Within r²SCAN+U, orthorhombic Na2CoGeO4 (space group Pmn21, no. 31) (evaluated at temperature T = 300 K) is found to have a median group velocity vg of the heat carriers in the most thermally resistive direction of 2.2 km/s and a median lifetime of the phonons responsible for heat conduction along the hardest heat-flow direction of 19 ps.